First-principles data

Y3SiN in P4/mbm by DFT (PBEsol) => magnetic moment per atom 0.09 μB per atom
Zr4SiC3 in Cmcm by DFT (r2SCAN) => magnetic moment per atom 0.00 μB per atom